Calculated properties

According to DFT (PBEsol), the (001) surface of Ti3Nb2 (space group I4/mmm) (7.3 Å film) has a work function φ of 3.37 eV.
According to DFT (r2SCAN), a (100)-oriented surface of YPd3Au4 (space group #71) (5.9 Å film) has a work function φ of 4.62 eV.
At the DFT (r2SCAN) level, a (100)-oriented surface of Ti3GaAl2 (space group #12) (16.9 Å film) shows a work function φ of 3.99 eV.
At the hybrid DFT (HSE06) level, a thin (110)-oriented layer of Fe2Ge (about 11 Å thick, with Ru for the outermost Fe) (remark: doubtful) shows a work function φ of 4.52 eV.
According to DFT (PBEsol), a (010)-oriented surface of Ni3Sn2Sb2 (space group #8) (8.1 Å film) has a work function φ of 4.57 eV.
According to vdW-DF, a (110)-oriented surface of BaSr3Zn2 (space group #99) (5.5 Å film) has a work function φ of 1.01 eV.
According to r²SCAN+rVV10, the (11-20) surface of CrN2 (space group P-6m2) (5.4 Å film) (remark: doubtful) has a work function φ of 3.45 eV.
According to hybrid DFT (HSE06), a (100)-oriented surface of CoNiInSb (space group #4) (19.4 Å film) has a work function φ of 4.44 eV.
According to DFT (r2SCAN), a (11-20)-oriented surface of Zr2GaC (space group #160) (9.9 Å film) has a work function φ of 2.74 eV.
At the r²SCAN+rVV10 level, a (110)-oriented surface of Hf2TiNi (space group #123) (4.4 Å film) shows a work function φ of 3.98 eV.
At the EV93 level, a (100)-oriented surface of PtAu (space group #65) (9.7 Å film) shows a work function φ of 4.32 eV.
According to hybrid DFT (HSE06), a (110)-oriented surface of Au2Zn2Al (space group #36) (12.5 Å film) (remark: doubtful: the cells may differ in a second way, such as a distortion that only some of them made, so their differences needn't come from the stated change) has a work function φ of 4.42 eV.
According to HISS, a (101)-oriented surface of MoPt3Cu2 (space group #123) (10.7 Å film) has a work function φ of 5.12 eV.
According to vdW-DF3-opt2, the (001) surface of Sc2Zr3C4 (space group C2/m) (14.1 Å film) has a work function φ of 2.82 eV.
At the DFT (r2SCAN) level, the (100) surface of CoVS3 (space group P21/m) (17.5 Å film) shows a work function φ of 5.81 eV.
According to hybrid DFT (HSE06), the (101) surface of Hf3Si2 (space group P4/mbm) (4.8 Å film) has a work function φ of 3.72 eV.